sodium yttrium silver iodide (Na2YAgI6) in No. 146 / DFT-PBEsol / calculated band gap E_g 2.94 eV
InAlSb2 in R3m / vdW-DF3-opt1 / calculated band gap E_g 0.18 eV
Hf3InB in Pm-3m / DFT-HSE06 / calculated band gap E_g 0.00 eV
Al3GaN2As2 in No. 38 / DFT (LDA) / calculated band gap E_g 0.00 eV
SrHfN2 in P4/nmm, on the lattice of BaHfN2 / DFT-HSE06 / calculated band gap E_g 2.67 eV
MgTiIrGa in F-43m / DFT (LDA) / calculated band gap E_g 0.97 eV
Rb2I2BrCl in No. 8, 1/1 superlattice / DFT-HSE06 / calculated band gap E_g 2.93 eV
intermetallic Y2Ni2Ga in No. 71 / optB86b-vdW / calculated band gap E_g 0.00 eV
omega-Nb in P6/mmm / HISS / calculated band gap E_g 0.00 eV [experimental value: Nb (Im-3m): band gap 0 eV (a metal, no gap)]
cadmium lead oxide (CdPbO3) in No. 148 / PBE0 / calculated band gap E_g 1.79 eV
potassium cadmium tin sulfide (K2CdSnS4) in No. 82 / DD-r2SCANH / calculated band gap E_g 3.80 eV [experimental value: K2CdSnS4 (monoclinic): band gap 2.2 eV]
magnesium cadmium selenide (MgCd2Se3) in No. 164, using the MgCd2S3 cell parameters / DFT (LDA) / calculated band gap E_g 0.00 eV
Zr3S5Te in P3m1 / revTPSS / calculated band gap E_g 0.00 eV
Bi4Se3O4 in No. 38, -1.2% (010) biaxial strain / DFT-HSE06 / calculated band gap E_g 1.25 eV
intermetallic BaZrCo2 in No. 123 / DFT-HSE06 / calculated band gap E_g 0.00 eV
lead titanium oxide (PbTiO3) in No. 11 / RS-DDH / calculated band gap E_g 4.46 eV
yttrium indium copper oxide (Y3InCu4O8) in No. 166 / DFT-HSE06 / calculated band gap E_g 3.14 eV
cesium rhodium selenide (CsRhSe2) in No. 160 / QSGW / calculated band gap E_g 2.15 eV
Cd2MgHg2ZnS6 in No. 8, -2% (001) biaxial strain / DD-RSH-CAM / calculated band gap E_g 2.30 eV
Pb3Hg2Se2Te3 in R3m / DFT-PBEsol / calculated band gap E_g 0.00 eV
AlB2PAs2 in No. 44 / evGW0@r2SCAN / calculated band gap E_g 1.33 eV
indium aluminum arsenide (In2Al3As5) in No. 119 / DFT-HSE06 / calculated band gap E_g 1.60 eV
α-AlF3 in No. 167 / DFT-r2SCAN / calculated band gap E_g 9.10 eV [experimental value: band gap 11.0 eV (approximate value)]
Mg2SeTe in No. 166 / LAK / calculated band gap E_g 1.02 eV